According to r2SCAN+rVV10 with HSE06 band edges, F-43m ZnSe(110) on I-42d CuGaS2(101) has a valence band offset of the film with respect to the substrate of -0.30 eV and a conduction band offset of the film with respect to the substrate of -0.14 eV.

At the r2SCAN+rVV10 level, the CuInTe₂ (001)/ZnTe (100) heterointerface, lattice match 2 (remark: not checked against measurements) shows a valence band offset of the film with respect to the substrate of 0.62 eV and a conduction band offset of the film with respect to the substrate of -0.67 eV.

At the r2SCAN+rVV10 with HSE06 band edges level, the KHoS₂ (0001)/BaZnOS (011) heterointerface (remark: 4f levels left out) shows a valence band offset of the film with respect to the substrate of 0.47 eV and a conduction band offset of the film with respect to the substrate of 0.27 eV.

According to hybrid DFT (HSE06), the GaAs (110)/BeTe (110) heterointerface has a valence band offset of the film with respect to the substrate of 0.19 eV.

According to r2SCAN+rVV10 with HSE06 band edges, the CsAu (110)/NdPdBi (110) heterointerface (remark: 4f levels left out) has a valence band offset of the film with respect to the substrate of -1.59 eV and a conduction band offset of the film with respect to the substrate of -0.74 eV.

At the r2SCAN+rVV10 with HSE06 band edges level, F-43m GaP(110) on C2/c GdNbO4(010) (remark: 4f levels left out) shows a valence band offset of the film with respect to the substrate of 3.36 eV and a conduction band offset of the film with respect to the substrate of 0.39 eV.

According to r2SCAN+rVV10 with HSE06 band edges, the SnSe₂ (0001)/BaZnOS (001) heterointerface has a valence band offset of the film with respect to the substrate of -0.54 eV and a conduction band offset of the film with respect to the substrate of -2.65 eV.

At the r2SCAN+rVV10 with HSE06 band edges level, the Li₃PO₄ (100)/Ag₂GeO₃ (011) heterointerface shows a valence band offset of the film with respect to the substrate of -1.59 eV and a conduction band offset of the film with respect to the substrate of 5.13 eV.

At the r2SCAN+rVV10 with HSE06 band edges level, P4mm BaTiO3(100) on P-3m1 La2O3(0001) shows a valence band offset of the film with respect to the substrate of -0.24 eV and a conduction band offset of the film with respect to the substrate of -2.23 eV.

At the r2SCAN+rVV10 level, F-43m CuBr(110) on I-42d CdSiAs2(110) (remark: this method missed its lab check) shows a valence band offset of the film with respect to the substrate of 0.36 eV and a conduction band offset of the film with respect to the substrate of 0.12 eV.

According to r2SCAN+rVV10 with HSE06 band edges, the Tm₂O₃ (110)/cubic GeTe (110) heterointerface (remark: 4f levels left out) has a valence band offset of the film with respect to the substrate of -2.98 eV and a conduction band offset of the film with respect to the substrate of 2.39 eV.

At the hybrid DFT (HSE06) level, the Ga₂AsP (112) [zincblende (110)]/AlGaAs₂ (100) [zincblende (110)] heterointerface, lattice match 4 (remark: not checked against measurements) shows a valence band offset of the film with respect to the substrate of 0.04 eV and a conduction band offset of the film with respect to the substrate of 0.04 eV.

According to r2SCAN+rVV10 with HSE06 band edges, the Na₂S (110)/CaSc₂O₄ (001) heterointerface has a valence band offset of the film with respect to the substrate of 1.53 eV and a conduction band offset of the film with respect to the substrate of -0.08 eV.

According to r2SCAN+rVV10 with HSE06 band edges, C2/c Y2GeO5(10-1) on P21/c Ag2SiS3(001) has a valence band offset of the film with respect to the substrate of -1.98 eV and a conduction band offset of the film with respect to the substrate of 1.37 eV.

At the hybrid DFT (HSE06) level, the ZnSnSb₂ (110)/InAs (110) heterointerface (remark: not checked against measurements) shows a valence band offset of the film with respect to the substrate of 0.65 eV and a conduction band offset of the film with respect to the substrate of 0.72 eV.

At the r2SCAN+rVV10 level, the AgGaSe₂ (101)/MgGeAs₂ (101) heterointerface, lattice match 2 (remark: this method missed its lab check) shows a valence band offset of the film with respect to the substrate of -0.10 eV and a conduction band offset of the film with respect to the substrate of -0.50 eV.